DFT results

We ran RPBE ΔSCF on r²SCAN+rVV10 geometries on a surface Ni atom (bonded to 4 Si, and to N of the adsorbate; 0.3 Å above the adsorbate-free surface's top heavy atom) beside intact adsorbed N2 on bare (010) surface of NiSi (space group Pnma, b < a and b < c) (adsorbed at an areal density of 0.89/nm²) (remark: its lab check passed, but had no case like this; the thin slab distorts; the surface is metastable, as it has a lower form) and found that its Ni 2p3/2 BE shift from the substrate signal is -0.49 eV.